Simulation summary

Compound  System  Theory  Remark  Result
a-SiO$_2$ with an OH site density of 4.1 sites/nm²  H2O adsorbed on a full inhibitor layer of 1,2,4-triazole (bound by triazole + OH* → C2H2N3* + H2O; 3.4 per nm²), slab cell with a surface area of 1.45 nm²  transition-state theory on HSE06-D3(BJ)//r²SCAN+rVV10  r2SCAN+rVV10 missed its lab check on layers' densities and losses; one patch of a glass that a learned potential made; the slab has a lower form  Arrhenius activation energy of molecular desorption (250 °C) 0.48 eV; log10 of the rate constant of molecular desorption in s⁻¹ (150 °C) 11.4; log10 of the rate constant of molecular desorption in s⁻¹ (250 °C) 12.5
amorphous Si$_3$N$_4$ with surface densities of 4.3 NH$_2$ and 4.3 NH per nm²  trichloro(cyclopentadienyl)hafnium adsorbed, slab cell with a surface area of 1.16 nm²  transition-state theory on HSE06-D3(BJ)//r²SCAN+rVV10  not checked against measurements; one patch of a glass that a learned potential made; the slab has a lower form  Arrhenius activation energy of molecular desorption (250 °C) 1.57 eV; log10 of the rate constant of molecular desorption in s⁻¹ (150 °C) 1.0; log10 of the rate constant of molecular desorption in s⁻¹ (250 °C) 4.6; log10 of the rate constant of molecular desorption in s⁻¹ (350 °C) 7.0; log10 of the rate constant of molecular desorption in s⁻¹ (450 °C) 8.7
a-HfO$_2$ with an OH site density of 6.7 sites/nm²  bis(ethylcyclopentadienyl)ruthenium adsorbed on a full inhibitor layer of butanethiol (bound by BuSH + OH* → C4H9S* + H2O; 3.3 per nm²), less one molecule per cell,, slab cell with a surface area of 1.19 nm²  transition-state theory on rev-vdW-DF2//r²SCAN+rVV10  not checked against measurements; one patch of a glass that a learned potential made; with estimated vibrations  Arrhenius activation energy of molecular desorption (250 °C) 0.88 eV; log10 of the rate constant of molecular desorption in s⁻¹ (150 °C) 7.7; log10 of the rate constant of molecular desorption in s⁻¹ (250 °C) 9.7; log10 of the rate constant of molecular desorption in s⁻¹ (350 °C) 11.1
bare Ru(0001) slab  (cyclopentadienyl)tris(dimethylamido)hafnium adsorbed on a full inhibitor layer of hexafluoroacetylacetone (enol) (bound by Hhfac → C5HO2F6* + ½ H2; 2.5 per nm²), less one molecule per cell,, slab cell with a surface area of 1.57 nm²  transition-state theory on optB88-vdW//r²SCAN+rVV10  not checked against measurements; with estimated vibrations  Arrhenius activation energy of molecular desorption (250 °C) 2.40 eV; log10 of the rate constant of molecular desorption in s⁻¹ (150 °C) -4.7; log10 of the rate constant of molecular desorption in s⁻¹ (250 °C) 0.7; log10 of the rate constant of molecular desorption in s⁻¹ (350 °C) 4.4
amorphous Al2O3 with 7.2 OH per nm²  tricarbonyl(2,3-dimethylbutadiene)ruthenium adsorbed, 1.11 nm² cell  transition-state theory on r²SCAN+rVV10  not checked against measurements; one patch of a glass that a learned potential made; the slab has a lower form  Arrhenius activation energy of molecular desorption (250 °C) 0.86 eV; log10 of the prefactor of molecular desorption in s⁻¹ (250 °C) 18.2; log10 of the rate constant of molecular desorption in s⁻¹ (150 °C) 7.9; log10 of the rate constant of molecular desorption in s⁻¹ (250 °C) 9.9; log10 of the rate constant of molecular desorption in s⁻¹ (350 °C) 11.2; log10 of the rate constant of molecular desorption in s⁻¹ (450 °C) 12.1
bare W(110) slab  Mo(CO)6 adsorbed on a full inhibitor layer of trichloro(propyl)silane (bound by Si(nPr)Cl3 → SiC3H7* + 3 Cl*; 1.3 per nm²), slab cell with a surface area of 1.48 nm²  transition-state theory on rev-vdW-DF2//r²SCAN+rVV10  not checked against measurements; the adsorbed molecule has taken so much charge that it has all but reacted; the inhibitors move aside, over an unknown barrier; with estimated vibrations  Arrhenius activation energy of molecular desorption (250 °C) 2.96 eV; log10 of the rate constant of molecular desorption in s⁻¹ (150 °C) -15.7; log10 of the rate constant of molecular desorption in s⁻¹ (250 °C) -9.0; log10 of the rate constant of molecular desorption in s⁻¹ (350 °C) -4.4